| Crystal | System | Theory | Remark | Result |
|---|---|---|---|---|
| gaseous GeH2(OMe)⁻ | singlet, anion of: dihydrido(methoxo)germanium | ωB97X-D3(BJ) | - | Ge partial atomic charge (Hirshfeld) -0.22 e; q_Hirshfeld of each terminal H on the central Ge -0.17 e; net Hirshfeld charge on the methoxide ligand -0.43 e |
| adsorbate-free (111) surface of CoSi₂ with Si/Co/Si as its top three atomic layers | surface Si atom (bonded to 3 Co and Si, and to O of the adsorbate; 1.3 Å below the adsorbate-free surface's top heavy atom) beside adsorbed atomic O, coverage 0.91 per nm² | RPBE ΔSCF on r2SCAN+rVV10 geometries | its lab check passed, but had no case like this; a bond of the surface opens | Si 2p3/2 core-electron binding energy (CEBE) from EF on a scale anchored to one measured line 99.99 eV; Si 2p3/2 CLS relative to the substrate component 0.49 eV |